First-principles data

Formula	Symmetry	System	Method	Remark	Result
3C-SiC	F-43m	Sc on Si's site, net spin 1 μB at charge 0 and 0 μB at charge -1	r²SCAN	-	mass-weighted lattice relaxation ΔQ between the 0 and -1 charge states 1.09 amu^½ Å; largest atomic displacement between the 0 and -1 charge states 0.15 Å
A-type lanthanum oxide	-	nickel replacing lanthanum (NiLa), spin state with total moment 3 μB for defect charge 0 and 2 μB for defect charge -1	r²SCAN	-	mass-weighted lattice relaxation ΔQ between the 0 and -1 charge states 2.24 amu^½ Å; largest atomic displacement between the 0 and -1 charge states 0.19 Å
zincblende SiGe	-	pair made of an oxygen interstitial and a hydrogen interstitial (O_i–H_i), atomically ordered alloy, net magnetization 0 μB/cell (q = +1), 1 μB/cell (q = 0), metastable structure at q = +1	HSE06	one charge is never the lowest (negative U)	mass-weighted lattice relaxation ΔQ between the +1 and 0 charge states 4.78 amu^½ Å; largest atomic displacement between the +1 and 0 charge states 0.46 Å
cubic diamond (carbon)	-	indium at a substitutional site (InC), spin state with total moment 2 μB for defect charge +1 and 1 μB for defect charge 0	HSE06	-	mass-weighted lattice relaxation ΔQ between the +1 and 0 charge states 0.56 amu^½ Å; largest atomic displacement between the +1 and 0 charge states 0.04 Å
V_O near the Al2SiO5/GaN(0001) interface	-	GaN(0001)/a-Al2SiO5, Ga face, interface 1, 2.6 Å into a-Al2SiO5, site coordinated by 2 Si	HSE06	one site in one model; a nearby site is lower; a lower state of another sort isn't counted; includes a wider rearrangement of the stack; not converged with the cell's size; a lower structure may be missing; this method missed its lab check; includes rebonding	1D configuration coordinate offset ΔQ, charge states +2/0 18.0 amu^½ Å
silicon	-	pair made of nitrogen at a substitutional site and gold at a substitutional site (NSi–AuSi), spin state with total moment 2 μB for defect charge 0 and 1 μB for defect charge -1	HISS	the spin is unsure	mass-weighted lattice relaxation ΔQ between the 0 and -1 charge states 2.45 amu^½ Å; largest atomic displacement between the 0 and -1 charge states 0.13 Å
O vacancy near an interface of the Hf0.5Zr0.5O2/SiO2/Si(001) stack	-	0.2 Å into the Si from interface 4, the lower (001) face of Si against SiO2, at a site bonded to 2 Si	HSE06	one site in one model; one charge is only metastable; this method missed its lab check; includes rebonding	1D configuration coordinate offset ΔQ, charge states 0/-2 12.5 amu^½ Å
La_Si defect near the polar-face SiO2/4H-SiC interface	-	within the 4H-SiC layer, 0.9 Å from its C-polar (000-1) face adjoining SiO2 at interface 2, site bonded to 4 C	HSE06	one site in one model; includes a wider rearrangement of the stack; not converged with the cell's size; its depth differs with its charge; includes rebonding	1D configuration coordinate offset ΔQ, charge states -1/-3 47.9 amu^½ Å
monoclinic zirconia	-	arsenic replacing oxygen (AsO), 4-fold Zr-coordinated O site, mean distance 2.21 Å, total magnetic moment 0 μB for q = +5 and 1 μB for q = +4, metastable configuration for q = +5	r²SCAN	it has rearranged away from the named sites; one charge is never the lowest (negative U); an unsure charge correction	mass-weighted lattice relaxation ΔQ between the +5 and +4 charge states 6.97 amu^½ Å; largest atomic displacement between the +5 and +4 charge states 0.57 Å
polar orthorhombic hafnium oxide	Pca2_1	tungsten replacing hafnium (WHf), spin state with total moment 1 μB for defect charge -3 and 0 μB for defect charge -4	HSE06	-	mass-weighted lattice relaxation ΔQ between the -3 and -4 charge states 7.76 amu^½ Å; largest atomic displacement between the -3 and -4 charge states 0.48 Å
quartz (silica)	P3_221	pair made of a hydrogen interstitial and a silicon monovacancy (H_i–V_Si), m = 1 μB (q = 0) and 0 μB (q = -1), metastable geometry for q = 0 and -1	r²SCAN	-	mass-weighted lattice relaxation ΔQ between the 0 and -1 charge states 3.08 amu^½ Å; largest atomic displacement between the 0 and -1 charge states 0.37 Å
sapphire (alumina)	-	zinc replacing aluminum (ZnAl), spin state with total moment 1 μB for defect charge 0 and 0 μB for defect charge -1	HSE06	-	mass-weighted lattice relaxation ΔQ between the 0 and -1 charge states 1.18 amu^½ Å; largest atomic displacement between the 0 and -1 charge states 0.09 Å
rutile TiO2	P42/mnm	vacancy of Ti, net spin 1 μB at charge -3 and 0 μB at charge -4	r²SCAN	one charge is never the lowest (negative U); one charge would lose its carrier to a band; depends on the cell's size	mass-weighted lattice relaxation ΔQ between the -3 and -4 charge states 2.49 amu^½ Å; largest atomic displacement between the -3 and -4 charge states 0.20 Å
wurtzite GaN	P63mc	B on Ga's site next to Li on Ga's site, net spin 1 μB at charge -1 and 0 μB at charge -2	DD-r²SCAN	-	mass-weighted lattice relaxation ΔQ between the -1 and -2 charge states 1.72 amu^½ Å; largest atomic displacement between the -1 and -2 charge states 0.25 Å
cuprite (cuprous oxide)	-	hydrogen interstitial (H_i), overall spin moment 1 μB when the defect charge is 0, 0 μB when it is -1, metastable arrangement when it is 0	HISS	-	mass-weighted lattice relaxation ΔQ between the 0 and -1 charge states 6.08 amu^½ Å; largest atomic displacement between the 0 and -1 charge states 0.81 Å
tetragonal SrTiO3	I4/mcm	Zn on Ti's site, net spin 1 μB at charge -1 and 0 μB at charge -2	HSE06	one charge is never the lowest (negative U); depends on the cell's size; may include a distortion of the host itself	mass-weighted lattice relaxation ΔQ between the -1 and -2 charge states 3.32 amu^½ Å; largest atomic displacement between the -1 and -2 charge states 0.30 Å